| Compound | Space group | System | Functional | Remark | Electron work function [eV] |
|---|---|---|---|---|---|
| TiMoAlC (titanium molybdenum aluminum carbide) | #186 | (11-20) facet, film 7.5 angstroms in thickness | GGA-PBEsol | - | 3.70 |
| Cu2SnP2 | P-3m1 | (11-20) surface, 5.7 Å film | optPBE-vdW | - | 4.74 |
| Sc2SbSe (11-20) | #187 | film 7.9 angstroms in thickness | HSE | - | 3.86 |
| intermetallic AuNiBi2 (10-10) | #164 | film 15.0 angstroms in thickness | r2SCAN+rVV10 | - | 4.25 |
| BaRuIrAs2 | - | (100) film, about 8 Å thick, with Rh for the outermost Ru | HSEsol | - | 4.23 |
| Fe5Pt4Pd | P4/mmm | (110) surface, 3.8 Å film | HSE | doubtful: the cells may be in different spin or electronic states, so their differences needn't come from the stated change | 4.86 |
| Nb2Se | P4/nmm | sheet, 3 layers | rev-vdW-DF2 | - | 4.20 |
| intermetallic LaYInGa (110) | #216 | film 7.9 angstroms in thickness | rMS-RPBEl | - | 3.32 |
| Mg4IrCu | P4/mmm | (101) surface, 9.1 Å film | vdW-DF | - | 2.66 |
| intermetallic Rh4Pt5 | - | film with its surfaces parallel to the (110) planes, approximately 12 Å thick, {100} in cubic notation | LDA | - | 5.71 |
| intermetallic WPt5 (100) | #65 | film 7.8 angstroms in thickness | HISS | - | 5.44 |
| intermetallic ScRu2Ga2 (100) | #127 | film 10.6 angstroms in thickness | HSE | - | 4.43 |
| Hf2ZrSe6 (hafnium zirconium selenide) | - | neutral selenium-site vacancy (next to 3 Hf) in a sheet, supercell size: 27 atoms | GGA-PBEsol | doubtful | 4.90 |
| Sc4Ir2Si (scandium iridium silicide) | - | film with its surfaces parallel to the (0001) planes, with a thickness of about 15 Å, orientation given in the ordered crystal's own axes | r²SCAN | - | 2.60 |
| LaIrSbO (100) | #129 | film 8.4 angstroms in thickness | GGA-PBEsol | - | 3.58 |
| intermetallic La5In3 (101) | #140 | film 5.5 angstroms in thickness | HSE | - | 2.91 |
| intermetallic ZrRuAl (100) | #63 | film 8.2 angstroms in thickness | r²SCAN | - | 4.32 |
| Hf6AgSb2 | P-62m | (10-10) surface, 13.3 Å film | HSE12s | - | 4.01 |
| intermetallic TiV5W6 (001) | #71 | film 13.0 angstroms in thickness | r2SCAN+SOC | - | 4.94 |
| Nb2S (niobium sulfide) | #12 | (100) facet, film 13.6 angstroms in thickness | HSE | - | 3.95 |
| intermetallic La3Pt2Cu4 | - | film with its surfaces parallel to the (001) planes, film thickness ca. 8 Å, Miller–Bravais indices {10-11} in the underlying hexagonal lattice | HSE | - | 3.08 |
| intermetallic IrRhCo2 (100) | #119 | film 7.2 angstroms in thickness | rev-vdW-DF2 | - | 5.27 |
| LaPdAuSn2 | P4/nmm | (100) surface, 4.6 Å film | r2SCAN+SOC | - | 4.21 |
| intermetallic W4Pt5Cu (101) | #123 | film 10.8 angstroms in thickness | LDA | - | 4.78 |
| MnP-type WP | Pnma | (110) surface, 4.2 Å film | HSE | - | 4.72 |
| intermetallic ZrPd2In | - | film with its surfaces parallel to the (110) planes, ~9 Å thick | HSE | - | 3.88 |
| W3GeSi5 (110) | #107 | film 4.6 angstroms in thickness | HSE | - | 4.48 |
| ZrSeTe | #11 | free-standing 2D crystal, layer count 1 | rVV10 | - | 5.07 |
| intermetallic Pt8In (001) | #139 | film 5.9 angstroms in thickness | GGA-PBEsol | - | 5.56 |
| PdTl2 | I4/mcm | (101) surface, 6.5 Å film | r²SCAN | - | 3.85 |
| AgAuCl4 | - | Pb substituting for Ag in a sheet, 1 in 6 | r²SCAN | - | 5.95 |
| intermetallic Zr5Ru (100) | #12 | film 15.4 angstroms in thickness | r²SCAN | - | 3.40 |